DFT results

Compound	Space group	Method	Remark	Result	lab value
β-ZrSi	-	the RPA on formation and cohesion (on PBEsol's orbitals)	from hcp Zr	formation energy from exact exchange plus RPA correlation (EXX+RPA) -0.95 eV per atom	ZrSi (phase not stated): formation enthalpy = -35.4 kcal/mol (298 K)
Sr-Pd compound SrPd	Cmcm	the RPA on formation and cohesion (on PBEsol's orbitals)	-	formation energy from exact exchange plus RPA correlation (EXX+RPA) -0.59 eV per atom; RPA cohesive energy 3.11 eV per atom	-
1:2 ordered perovskite Ba₃CaNb₂O₉	-	the RPA on formation and cohesion (on PBEsol's orbitals)	-	formation energy from exact exchange plus RPA correlation (EXX+RPA) -3.17 eV per atom	-
ThCr2Si2-type BaZn₂As₂	-	the RPA on formation and cohesion (on PBEsol's orbitals)	from grey As	formation energy from exact exchange plus RPA correlation (EXX+RPA) -0.78 eV per atom	-
ScNiAs	F-43m	the RPA on formation and cohesion (on PBEsol's orbitals)	from grey As	formation energy from exact exchange plus RPA correlation (EXX+RPA) -1.05 eV per atom	-
Pd-Cu-Al compound Pd₂CuAl	P4/mmm	the RPA on formation and cohesion (on PBEsol's orbitals)	-	formation energy from exact exchange plus RPA correlation (EXX+RPA) -0.66 eV per atom; RPA cohesive energy 4.03 eV per atom	-
KAlF₄ (potassium aluminum fluoride)	P4/mbm	the RPA on formation and cohesion (on PBEsol's orbitals)	-	formation energy from exact exchange plus RPA correlation (EXX+RPA) -3.56 eV per atom; RPA cohesive energy 4.62 eV per atom	-
half-Heusler MgCuSb	-	the RPA on formation and cohesion (on PBEsol's orbitals)	-	formation energy from exact exchange plus RPA correlation (EXX+RPA) -0.36 eV per atom; RPA cohesive energy 2.79 eV per atom	-
B1 Be1 P2	I4̄2d	the RPA on formation and cohesion (on PBEsol's orbitals)	-	formation energy from exact exchange plus RPA correlation (EXX+RPA) -0.18 eV per atom; RPA cohesive energy 4.03 eV per atom	-
CuBe	Pm-3m	the RPA on formation and cohesion (on PBEsol's orbitals)	-	formation energy from exact exchange plus RPA correlation (EXX+RPA) -0.10 eV per atom; RPA cohesive energy 3.30 eV per atom	-
ScTiN₂ (scandium titanium nitride)	R3̄m	the RPA on formation and cohesion (on PBE's orbitals)	-	formation energy from exact exchange plus RPA correlation (EXX+RPA) -1.90 eV per atom; RPA cohesive energy 6.33 eV per atom	-
B2 TiOs	-	the RPA on formation and cohesion (on PBE's orbitals)	-	formation energy from exact exchange plus RPA correlation (EXX+RPA) -0.71 eV per atom; RPA cohesive energy 7.03 eV per atom	-
CaCuAs (calcium copper arsenide)	P6₃/mmc	the RPA on formation and cohesion (on PBEsol's orbitals)	from grey As	formation energy from exact exchange plus RPA correlation (EXX+RPA) -0.89 eV per atom	-
La₂CeO₅ (lanthanum cerium oxide)	C2/c	the RPA on formation and cohesion (on PBEsol's orbitals)	-	formation energy from exact exchange plus RPA correlation (EXX+RPA) -3.54 eV per atom	-
B3 BeSe	-	the RPA on formation and cohesion (on PBEsol's orbitals)	-	formation energy from exact exchange plus RPA correlation (EXX+RPA) -1.02 eV per atom; RPA cohesive energy 3.76 eV per atom	cohesive energy = 725 kJ/mol, or 3.76 eV per atom (heats of formation)
B2 Be3 Ga2 S9	P1	the RPA on formation and cohesion (on PBEsol's orbitals)	-	formation energy from exact exchange plus RPA correlation (EXX+RPA) -0.89 eV per atom; RPA cohesive energy 4.01 eV per atom	-